Computed values

When NbS3Se3W2 in P3m1 is calculated with PET-OMat-S (machine-learned potential) (remark: doubtful: it includes the strain energy of another functional's geometry), the ΔH_f is -0.73 eV per atom.
We ran vdW-DF2 on AlGeTe3 in P-31m (remark: doubtful: it includes the strain energy of another functional's geometry) and found that its ΔH_f is -0.16 eV per atom.
We ran MACE-MPA-0 (machine-learned potential) on FeNiPt6 in P4/mmm and found that its ΔH_f is -0.13 eV per atom.
When O6ThTiZr in Cm (+1.6% uniaxial strain along [100]) is calculated with MACE-MPA-0 (machine-learned potential), the average volume per atom is 14.3 Å³/atom.